Simulation summary

We ran r2SCAN meta-GGA on a slab cut parallel to the (010) plane of CdNiF₄ (~10 Å slab cut parallel to the {110} planes of the tetragonal parent structure) and found that its net moment is 0.33 μB/atom.
We ran r²SCAN+D3(BJ) on the Nb(W) defect in hexagonal ordered TaW₀.₅Mo₀.₅S₄ [P-6m2] (1 out of 4) and found that its density of states within about 0.4 eV of the Fermi level is 0.394 states/eV per atom.
We ran SCAN on cubic TiV₃N₄ [Pm-3m] and found that its energy of formation is -1.38 eV/atom.
When Zn substituting for Ga in AgCd2GaS2Se2 [Pm] (1 in 4) is calculated with DFT-LDA, the computed gap between filled and empty levels is 0.000 eV.